Within RPBE, O substituting for N (next to 2 Hf and 4 Ti) in HfTi5N6 (P-1) (1 in 12) is found to have a density of states within about 0.4 eV of the Fermi level of 0.411 states/eV per atom.
The neutral V_Ge defect in Si2CGe (P-4m2, tetragonal) (32-atom cell) was studied in SCAN, where its density of states within about 0.4 eV of the Fermi level equals 0.149 states/eV per atom.
Within r²SCAN+D4, SrLaCuO4 (I4mm) is found to have a density of states within about 0.4 eV of the Fermi level of 0.239 states/eV per atom.
Within optB88-vdW, TiTaGe2Si2 (F222, orthorhombic) is found to have a density of states within about 0.4 eV of the Fermi level of 0.341 states/eV per atom.